Simulation summary

[r²SCAN+rVV10 with HSE06 band edges] Ag3NbS4 [P-43m]: p-type limit of EF − EV = 0.20 eV, n-type doping limit below the CBM = 0.86 eV
[r²SCAN on a learned potential's paths] Sr5(PO4)3F [P63/m], F vacancy hopping, ion charge: -1, path: the easiest: migration energy barrier = 0.44 eV